First-principles data

With PBE, we obtain for FeCoNi2 in Pmm2 a net spin moment of 1.40 Bohr magnetons per atom. With PBEsol, we obtain for ordered CuZnAs₀.₂₅P₀.₇₅ in P4̄3m, No. 215 (+3% biaxial strain parallel to (001), zero out-of-plane strain) a DOS within ~0.4 eV of EF of 0.107 states/eV per atom. With LDA, we obtain for ordered InP₀.₇₅Sb₀.₂₅ in Amm2, No. 38 a lowest zone-center optical phonon frequency (negative if imaginary) of 34.32 1/cm. Calculations on CoNiGe₂ in Pmc2₁, No. 26 (+2% (100) biaxial strain) with r2SCAN yield a DOS within ~0.2 eV of EF of 0.358 states/eV per atom, a strain energy per atom of 5.373 meV atom⁻¹ and a mean in-plane stress σ∥ (positive = tensile) of 2.794 GPa. Calculations on Rb₂PbO₃ in Cmc2₁, No. 36 (-1% (001) biaxial strain) with PBE yield a longest O–neighbour distance in the first coordination sphere of 2.228 Å and an out-of-plane strain normal to (001) of 0.387 %. With PBEsol, we obtain for ordered PdNiGe₀.₅Si₁.₅ in Pm, No. 6 a DOS within ~0.2 eV of EF of 0.317 states/eV per atom. With PBE, we obtain for WRuIr₂O₈ in Cmmm, No. 65 (-2% (100) biaxial strain) a unit-cell parameter a of 6.575 Å, a lattice parameter b of 6.508 Å, a cell length c of 6.066 Å, a crystal density of 10.20 g/cc, an average distance from each atom to its closest neighbor of 1.950 Å and a minimum first-shell coordination distance d_min of Ir of 1.967 Å. Calculations on NbMoGe₂Si₂ in Pm, No. 6 (-1.5% (001) biaxial strain) with PBE yield a DOS within ~0.4 eV of EF of 0.323 states/eV per atom, a strain energy per atom of 7.648 meV atom⁻¹ and a mean in-plane stress σ∥ (positive = tensile) of -5.324 GPa. With PBE+D3(BJ), we obtain for HgSnSe3 in P3m1 (+2.4% uniaxial strain along [11-20]) a DOS within ~0.2 eV of EF of 0.504 states/eV per atom, a strain energy per atom of 1.958 meV atom⁻¹ and a uniaxial stress (tension positive) of 1.040 GPa. Calculations on ordered InP₀.₅As₀.₂₅Sb₀.₂₅ in P4̄m2, No. 115 (-1.5% (001) biaxial strain) with MACE-MPA-0 (machine-learned potential) (remark: without LO-TO splitting) yield a maximum zone-center phonon frequency (no LO-TO splitting) of 305 1/cm. Calculations on NaCuH₂O₂ in C2, No. 5 with PBEsol yield an electron effective mass of 1.11 mₑ. With PBE+D3(BJ), we obtain for ScNbSe₄ in P6̄m2, No. 187 (-2.4% (0001) biaxial strain) (remark: doubtful) a strain energy per atom of 11.13 meV atom⁻¹. With LDA, we obtain for CaZn₃O₄ in Amm2, No. 38 (+2% biaxial strain parallel to (010), zero out-of-plane strain) a strain energy per atom of 10.21 meV atom⁻¹ and a mean in-plane stress σ∥ (positive = tensile) of 6.072 GPa. With PBE, we obtain for Al₃BN₂As₂ in Pmm2, No. 25 a volume per atom of 14.4 Å³ per atom. Calculations on TiWN₂ in P3m1, No. 156 with rSCAN yield a calculated band gap of 0.00 eV. Calculations on Hf₈C₃N₃ in C2/m, No. 12 (C2/m configuration, 33% heteroatomic pairs) with PBEsol yield a calculated band gap of 0.00 eV.